Simulation summary

tetragonal SbSe$_3$(100) surface (P4/mmm, no. 123) (11.6 Å thick film) was studied in PBEsol, where its surface formation energy equals 0.13 J/m2.